Calculated properties

amorphous In-Ga-Zn oxide (In:Ga:Zn = 4:2:3), Zn atom (bonded to 5 O; 3.65 Å from the defect) at interstitial H (charge -1; as a hydroxyl; nearest metals Zn at 2.3 Å, Ga at 2.3 Å, Zn at 2.6 Å, Zn at 2.7 Å and In at 2.7 Å) | r2SCAN meta-GGA (remark: not checked against measurements; a learned potential made the glass; metals trap two of the electrons, and in HSE06 such forms are almost never as stable as charge +1; without the cell's charged background, about 0.2 eV higher per unit of positive charge; with the core hole its sign may differ) | initial-state Zn 1s binding energy relative to the average for zinc in the defect-free film -0.22 eV | initial-state Zn 1s core-level binding energy shift relative to the same atom in the defect-free structure -0.15 eV
amorphous multicomponent oxide with In, Ga and Zn cations in a mole ratio of 1:1:2, Zn atom (neighbours O at 2.00, 2.07, 2.09 and 2.15 Å; H at 1.66 Å; nearest metal Zn at 2.85 Å; 1.66 Å from the defect) at interstitial H (charge -1; as H on metal; nearest metals Zn at 1.7 Å, Zn at 1.7 Å, Ga at 2.5 Å, Zn at 3.0 Å and Ga at 3.2 Å) | r2SCAN meta-GGA (remark: not checked against measurements; a learned potential made the glass; usually not the lowest form at this charge; without the cell's charged background, about 0.2 eV higher per unit of positive charge; with the core hole its sign may differ) | initial-state Zn 1s binding energy relative to the average for zinc in the defect-free film 0.23 eV | initial-state Zn 1s core-level binding energy shift relative to the same atom in the defect-free structure -0.25 eV
amorphous InGaZnO4 (cooled at 3 K/ps), Zn atom (neighbours O at 1.80, 1.85 and 1.99 Å; nearest metal Zn at 2.85 Å; 2.4 Å from the defect) at an O vacancy (charge +2; the missing O was bonded to 2 In, 1 Ga and 1 Zn; nearest metals In at 2.3 Å, Zn at 2.4 Å, In at 2.4 Å, Ga at 2.7 Å and Zn at 3.2 Å) | r2SCAN meta-GGA (remark: not checked against measurements; a learned potential made the glass; without the cell's charged background, about 0.2 eV higher per unit of positive charge; with the core hole its sign may differ) | initial-state Zn 1s binding energy relative to the average for zinc in the defect-free film 1.50 eV | initial-state Zn 1s core-level binding energy shift relative to the same atom in the defect-free structure 1.38 eV
amorphous multicomponent oxide with In, Ga and Zn cations in a mole ratio of 5:1:6, Zn atom (bonded to 4 O; 3.66 Å from the defect) at interstitial H (charge -1; as H on metal; nearest metals In at 2.1 Å, In at 2.2 Å, In at 2.2 Å, In at 2.9 Å and Zn at 2.9 Å) | r2SCAN meta-GGA (remark: not checked against measurements; a learned potential made the glass; usually not the lowest form at this charge; without the cell's charged background, about 0.2 eV higher per unit of positive charge; with the core hole its sign may differ) | initial-state Zn 1s binding energy relative to the average for zinc in the defect-free film -0.06 eV | initial-state Zn 1s core-level binding energy shift relative to the same atom in the defect-free structure 0.09 eV
amorphous In-Zn oxide (In:Zn = 1:3), Zn atom (bonded to 4 O; to 5 O without the defect; 3.30 Å from the defect) at interstitial H (charge -1; as a hydroxyl; nearest metals Zn at 2.4 Å, Zn at 2.5 Å, Zn at 2.6 Å, Zn at 2.6 Å and Zn at 2.7 Å) | r2SCAN meta-GGA (remark: not checked against measurements; a learned potential made the glass; it may ionize in a larger cell; metals trap two of the electrons, and in HSE06 such forms are almost never as stable as charge +1; without the cell's charged background, about 0.2 eV higher per unit of positive charge; with the core hole its sign may differ) | initial-state Zn 1s binding energy relative to the average for zinc in the defect-free film 0.26 eV | initial-state Zn 1s core-level binding energy shift relative to the same atom in the defect-free structure -0.07 eV
amorphous multicomponent oxide with In, Ga and Zn cations in a mole ratio of 2:1:1, Zn atom (bonded to 4 O; 3.81 Å from the defect) at interstitial H (charge -1; as H on metal; nearest metals Zn at 1.6 Å, In at 2.1 Å, Ga at 2.7 Å, Zn at 2.8 Å and In at 3.2 Å) | r2SCAN meta-GGA (remark: not checked against measurements; a learned potential made the glass; usually not the lowest form at this charge; without the cell's charged background, about 0.2 eV higher per unit of positive charge; with the core hole its sign may differ) | initial-state Zn 1s binding energy relative to the average for zinc in the defect-free film -0.12 eV | initial-state Zn 1s core-level binding energy shift relative to the same atom in the defect-free structure -0.01 eV
a-GaZnO (Ga:Zn = 1:5), Zn atom (bonded to 4 O; 2.67 Å from the defect) at interstitial H (charge +1; as a hydroxyl; nearest metals Zn at 2.4 Å, Zn at 2.6 Å, Zn at 2.6 Å, Zn at 2.6 Å and Zn at 2.7 Å) | r2SCAN meta-GGA (remark: not checked against measurements; a learned potential made the glass; without the cell's charged background, about 0.2 eV higher per unit of positive charge; with the core hole its sign may differ) | initial-state Zn 1s binding energy relative to the average for zinc in the defect-free film 0.52 eV | initial-state Zn 1s core-level binding energy shift relative to the same atom in the defect-free structure 0.24 eV
amorphous multicomponent oxide with In, Ga and Zn cations in a mole ratio of 1:3:6, Zn atom (bonded to 4 O and 1 H; to 5 O without the defect; 2.07 Å from the defect) at an O vacancy holding one H (charge +1; as H on metal; the missing O was bonded to 1 Ga and 3 Zn; nearest metals Ga at 1.7 Å, Zn at 2.1 Å, Zn at 2.4 Å, Zn at 2.8 Å and Zn at 3.3 Å) | r2SCAN meta-GGA (remark: not checked against measurements; a learned potential made the glass; without the cell's charged background, about 0.2 eV higher per unit of positive charge; with the core hole its sign may differ) | initial-state Zn 1s binding energy relative to the average for zinc in the defect-free film 0.81 eV | initial-state Zn 1s core-level binding energy shift relative to the same atom in the defect-free structure 0.42 eV
amorphous multicomponent oxide with In, Ga and Zn cations in a mole ratio of 1:1:4, Zn atom (bonded to 4 O; 3.97 Å from the defect) at interstitial H (charge +1; as a hydroxyl; nearest metals Zn at 2.3 Å, Zn at 2.4 Å, Zn at 2.5 Å, Zn at 2.6 Å and In at 2.7 Å) | r2SCAN meta-GGA (remark: not checked against measurements; a learned potential made the glass; without the cell's charged background, about 0.2 eV higher per unit of positive charge; with the core hole its sign may differ) | initial-state Zn 1s binding energy relative to the average for zinc in the defect-free film 0.08 eV | initial-state Zn 1s core-level binding energy shift relative to the same atom in the defect-free structure -0.01 eV
amorphous In-Zn oxide (In:Zn = 1:2), Zn atom (bonded to 5 O; 3.62 Å from the defect) at interstitial H (charge -1; as H on metal; nearest metals In at 1.9 Å, In at 1.9 Å, In at 3.1 Å, Zn at 3.1 Å and Zn at 3.2 Å) | r2SCAN meta-GGA (remark: not checked against measurements; a learned potential made the glass; usually not the lowest form at this charge; without the cell's charged background, about 0.2 eV higher per unit of positive charge; with the core hole its sign may differ) | initial-state Zn 1s binding energy relative to the average for zinc in the defect-free film -0.17 eV | initial-state Zn 1s core-level binding energy shift relative to the same atom in the defect-free structure -0.05 eV
amorphous In-Ga-Zn oxide (In:Ga:Zn = 3:1:1), Zn atom (neighbours O at 2.00, 2.03 and 2.04 Å; H at 1.70 Å; nearest metal Zn at 3.08 Å; 1.7 Å from the defect) at an O vacancy holding two H (charge 0; as two H on metals; the missing O was bonded to 1 In and 3 Zn; nearest metals Zn at 1.9 Å, Zn at 2.1 Å, In at 2.1 Å, Zn at 2.8 Å and Zn at 3.3 Å) | r2SCAN meta-GGA (remark: not checked against measurements; a learned potential made the glass; with the core hole its sign may differ) | initial-state Zn 1s binding energy relative to the average for zinc in the defect-free film 0.61 eV | initial-state Zn 1s core-level binding energy shift relative to the same atom in the defect-free structure 0.51 eV
a-GaZnO (Ga:Zn = 1:2), Zn atom (bonded to 4 O; to 5 O without the defect; 2.30 Å from the defect) at an O vacancy holding two H (charge +2; as one H on metal and a hydroxyl; the missing O was bonded to 2 Ga and 1 Zn; nearest metals Ga at 1.8 Å, Ga at 1.9 Å, Zn at 2.3 Å, Zn at 2.7 Å and Zn at 3.6 Å) | r2SCAN meta-GGA (remark: not checked against measurements; a learned potential made the glass; without the cell's charged background, about 0.2 eV higher per unit of positive charge; with the core hole its sign may differ) | initial-state Zn 1s binding energy relative to the average for zinc in the defect-free film 1.03 eV | initial-state Zn 1s core-level binding energy shift relative to the same atom in the defect-free structure 1.03 eV
a-InZnO (In:Zn = 2:1), Zn atom (bonded to 4 O; 3.41 Å from the defect) at interstitial H (charge -1; as H on metal; nearest metals In at 1.8 Å, In at 1.9 Å, Zn at 2.9 Å, In at 3.0 Å and Zn at 3.4 Å) | r2SCAN meta-GGA (remark: not checked against measurements; a learned potential made the glass; usually not the lowest form at this charge; without the cell's charged background, about 0.2 eV higher per unit of positive charge; with the core hole its sign may differ) | initial-state Zn 1s binding energy relative to the average for zinc in the defect-free film 0.09 eV | initial-state Zn 1s core-level binding energy shift relative to the same atom in the defect-free structure 0.07 eV
a-InZnO (In:Zn = 1:1), Zn atom (with a share of the trapped electrons; neighbours O at 1.95 and 1.96 Å; nearest metal Zn at 2.59 Å; 1.35 Å from the defect) at an O vacancy (charge 0; the missing O was bonded to 1 In and 3 Zn; nearest metals Zn at 1.4 Å, Zn at 1.8 Å, Zn at 1.9 Å, In at 2.3 Å and Zn at 3.0 Å) | r2SCAN meta-GGA (remark: not checked against measurements; a learned potential made the glass; with the core hole its sign may differ) | initial-state Zn 1s binding energy relative to the average for zinc in the defect-free film 1.20 eV | initial-state Zn 1s core-level binding energy shift relative to the same atom in the defect-free structure 1.37 eV
amorphous multicomponent oxide with In, Ga and Zn cations in a mole ratio of 2:1:2, Zn atom (bonded to 4 O and 1 H; to 4 O without the defect; 1.80 Å from the defect) at interstitial H (charge -1; as H on metal; nearest metals In at 1.8 Å, Zn at 1.8 Å, In at 3.0 Å, Zn at 3.1 Å and Zn at 3.2 Å) | r2SCAN meta-GGA (remark: not checked against measurements; a learned potential made the glass; usually not the lowest form at this charge; without the cell's charged background, about 0.2 eV higher per unit of positive charge; with the core hole its sign may differ) | initial-state Zn 1s binding energy relative to the average for zinc in the defect-free film -0.07 eV | initial-state Zn 1s core-level binding energy shift relative to the same atom in the defect-free structure 0.48 eV
amorphous In-Ga-Zn oxide (In:Ga:Zn = 1:3:2), Zn atom (bonded to 4 O; 3.19 Å from the defect) at interstitial H (charge -1; as a hydroxyl; nearest metals Zn at 2.2 Å, Ga at 2.5 Å, Ga at 2.7 Å, In at 2.8 Å and Ga at 3.0 Å) | r2SCAN meta-GGA (remark: not checked against measurements; a learned potential made the glass; it may ionize in a larger cell; metals trap two of the electrons, and in HSE06 such forms are almost never as stable as charge +1; includes a lasting rearrangement of the glass; without the cell's charged background, about 0.2 eV higher per unit of positive charge; with the core hole its sign may differ) | initial-state Zn 1s binding energy relative to the average for zinc in the defect-free film -0.12 eV | initial-state Zn 1s core-level binding energy shift relative to the same atom in the defect-free structure 0.07 eV
amorphous In-Zn oxide (In:Zn = 1:5), Zn atom (with a share of the trapped electrons; neighbours O at 1.94, 1.98 and 2.06 Å; nearest metal In at 2.85 Å; 4.37 Å from the defect) at interstitial H (charge -1; as a hydroxyl; nearest metals Zn at 2.3 Å, Zn at 2.4 Å, Zn at 2.4 Å, Zn at 2.5 Å and In at 2.8 Å) | r2SCAN meta-GGA (remark: not checked against measurements; a learned potential made the glass; it may ionize in a larger cell; metals trap two of the electrons, and in HSE06 such forms are almost never as stable as charge +1; without the cell's charged background, about 0.2 eV higher per unit of positive charge; with the core hole its sign may differ) | initial-state Zn 1s binding energy relative to the average for zinc in the defect-free film 0.57 eV | initial-state Zn 1s core-level binding energy shift relative to the same atom in the defect-free structure 0.40 eV
amorphous multicomponent oxide with In, Ga and Zn cations in a mole ratio of 5:1:3, Zn atom (bonded to 5 O; 3.96 Å from the defect) at an O vacancy (charge +2; the missing O was bonded to 2 In and 2 Zn; nearest metals Zn at 2.3 Å, In at 2.6 Å, Zn at 2.8 Å, In at 2.8 Å and Ga at 3.1 Å) | r2SCAN meta-GGA (remark: not checked against measurements; a learned potential made the glass; includes a lasting rearrangement of the glass; without the cell's charged background, about 0.2 eV higher per unit of positive charge; with the core hole its sign may differ) | initial-state Zn 1s binding energy relative to the average for zinc in the defect-free film 0.03 eV | initial-state Zn 1s core-level binding energy shift relative to the same atom in the defect-free structure 0.34 eV
amorphous Ga-Zn oxide (Ga:Zn = 5:1), Zn atom (neighbours O at 1.90, 1.91 and 1.99 Å; nearest metal Zn at 2.94 Å; 2.82 Å from the defect) at interstitial H (charge +1; as a hydroxyl; nearest metals Zn at 2.4 Å, Ga at 2.6 Å, Ga at 2.6 Å, Zn at 2.8 Å and Zn at 2.8 Å) | r2SCAN meta-GGA (remark: not checked against measurements; a learned potential made the glass; without the cell's charged background, about 0.2 eV higher per unit of positive charge; with the core hole its sign may differ) | initial-state Zn 1s binding energy relative to the average for zinc in the defect-free film 0.67 eV | initial-state Zn 1s core-level binding energy shift relative to the same atom in the defect-free structure 0.55 eV
amorphous multicomponent oxide with In, Ga and Zn cations in a mole ratio of 3:1:2, Zn atom (bonded to 5 O; 3.35 Å from the defect) at interstitial H (charge -1; as H on metal; nearest metals Zn at 1.7 Å, In at 1.9 Å, In at 2.8 Å, Zn at 3.0 Å and Zn at 3.2 Å) | r2SCAN meta-GGA (remark: not checked against measurements; a learned potential made the glass; usually not the lowest form at this charge; includes a lasting rearrangement of the glass; without the cell's charged background, about 0.2 eV higher per unit of positive charge; with the core hole its sign may differ) | initial-state Zn 1s binding energy relative to the average for zinc in the defect-free film -0.43 eV | initial-state Zn 1s core-level binding energy shift relative to the same atom in the defect-free structure 0.02 eV